DFT results

triclinic MnCr2Se4 (space group P-1), -1% isotropic strain within the (001) plane by DFT-r2SCAN (remark: doubtful) → net moment 0.00 μB per atom
monoclinic ordered Cd0.5Mg0.5S0.5Se0.5 (space group Cm) by DFT-r2SCAN → lowest optical phonon at the zone centre (negative if imaginary) 38.45 cm⁻¹
trigonal ordered TiMoS0.5Se3.5 (space group P3m1) by rVV10 → elastic constant C33 51.34 GPa, elastic constant C44 7.96 GPa, Poisson's ratio (Hill average) 0.292
trigonal LiInSb (space group P-3m1) by DFT-PBEsol → volume 27.2 Å³ per atom
rhombohedral Nb2W5 (space group R-3m), -0.5% isotropic strain within the (0001) plane by DFT-PBEsol → volume 16.1 Å³ per atom
WCu2 (space group P6/mmm) by DFT-PBEsol → density of states within about 0.2 eV of the Fermi level 0.891 states/eV per atom, mean Fermi velocity 2.727 10⁵ m/s, Drude plasma energy (mean over directions) 4.633 eV, Drude plasma energy (in the basal plane) 3.877 eV, Drude plasma energy (along c) 5.859 eV, resistivity times mean free path, ρλ (mean over directions) 9.357 10⁻¹⁶ Ω m²
rhombohedral Ba2NF (space group R-3m), (0001) plane strained biaxially by +2.4%, remaining dimensions unchanged by BLYP → energy relative to the unstrained cell 10.54 meV/atom, mean in-plane stress, positive in tension 2.770 GPa
monoclinic BaSrCdSb2 (space group Cm) by DFT-PBEsol (remark: doubtful) → static permittivity 18.8
cubic Ba2GaSbO6 (space group Fm-3m) by TPSS → mean electron mass 0.13 electron masses
trigonal InAl2N3 (space group P-3m1), -0.8% uniaxial strain parallel to [11-20] by WC → calculated band gap 2.49 eV
orthorhombic Al2NP (space group Pmc21), -3% isotropic strain within the (010) plane by DFT-r2SCAN → longest distance from Al to its first shell of neighbours 1.947 Å, strain normal to the (010) plane 2.325 %
tetragonal Ti3Rh2Pd (space group P4/mmm) by WC → net moment 0.00 μB per atom